DFT results

Cs$_2$AgU$_3$Se$_8$ in Cm
functional: r²SCAN+rVV10
mean Bader charge (Cs): 0.82 e
mean Bader charge (Ag): 0.39 e
mean Bader charge (U): 1.99 e
mean Bader charge (Se): -1.00 e

C15H12O5 in P-1
functional: r²SCAN+rVV10
mean Bader charge (C): 0.31 e
mean Bader charge (H): 0.11 e
mean Bader charge (O): -1.19 e

CrSbS$_2$ in Pc
functional: r²SCAN+rVV10
mean Bader charge (Cr): 1.40 e
mean Bader charge (Sb): 0.48 e
mean Bader charge (S): -0.94 e

SrCaGaSn in Amm2
functional: r²SCAN
mean Bader charge (Sr): 1.33 e
mean Bader charge (Ca): 1.37 e
mean Bader charge (Ga): -1.17 e
mean Bader charge (Sn): -1.52 e

C12H17Cl3N2Pd in P-1
functional: r²SCAN+rVV10
mean Bader charge (N): -1.12 e
mean Bader charge (H): 0.06 e
mean Bader charge (Pd): 0.70 e
mean Bader charge (C): 0.15 e
mean Bader charge (Cl): -0.47 e

TiAgAu2 in P4/mmm
functional: r²SCAN
mean Bader charge (Ti): 1.45 e
mean Bader charge (Ag): 0.13 e
mean Bader charge (Au): -0.79 e

C13H13AgN4O3S in P-1
functional: r²SCAN+rVV10
mean Bader charge (Ag): 0.63 e
mean Bader charge (C): 0.25 e
mean Bader charge (O): -1.42 e
mean Bader charge (N): -1.07 e
mean Bader charge (H): 0.10 e
mean Bader charge (S): 3.38 e

MnP-type FeP in Pnma
functional: r²SCAN
mean Bader charge (Fe): 0.42 e
mean Bader charge (P): -0.42 e